Simulation summary

At the ωB97X-D3(BJ) level, the transition state of the gas-phase protolysis Rh(CH2CHCHCH2)Cp + CH3C(O)OH → Rh(CH2CHCHCH2)(CH3C(O)O) + CpH (singlet pathway) shows an interatomic distance R(Rh-C) of the cleaving bond of 2.31 angstrom, a MBO of the breaking Rh–C bond of 0.82, an interatomic distance R(H-O) of the cleaving bond of 1.26 angstrom, a MBO of the breaking H–O bond of 0.42, a Rh-O distance (forming bond) of 2.11 angstrom and a Rh–O Mayer bond order (forming bond) of 0.34.